First-principles data

compound & case & theory & remark & result \\
\hline
Si(100)-(2×1):F with one F on each dimer atom & etch step (*Si)2(*SiF)Si• + Cl2(g) → (*Si)2(*SiF)SiCl + Cl(g) (the dangling bond taking Cl from Cl2), 1.18 nm² cell & r²SCAN+rVV10 & not checked against measurements; other bonds change too; the path was followed in a higher electronic state; without the halogen atom's spin-orbit coupling & reaction energy from the separated reactants to the adsorbed products, before desorption -3.47 eV \\
MoH$_2$ + H → MoH + H$_2$ reaction with all species adsorbed on Mo(110) & - & r²SCAN+rVV10//rev-vdW-DF2 & this method puts whole depositions too far uphill & ΔE$_{rxn}$ (species adsorbed separately) 1.07 eV \\
dissociation of adsorbed cyclo[CCCH$_2$CH$_2$CCH(O)CH$_2$CH$_2$] into cyclo[CCCH$_2$CH$_2$CH(O)CCHCH$_2$]* and H* on Ir(211) & - & optB88-vdW//rev-vdW-DF2 & not checked against measurements & ΔE$_{rxn}$ (species adsorbed separately) -0.54 eV \\
reaction Al(C2H5)(Cp)* → Al(C2H5)* + (Cp)* on Al-terminated θ-CuAl2(001) & - & optB88-vdW//rev-vdW-DF2 & this method puts whole depositions too far uphill; a bond is so stretched that an adsorbate may be little more than its pieces & ΔE$_{rxn}$ (species adsorbed separately) -0.09 eV \\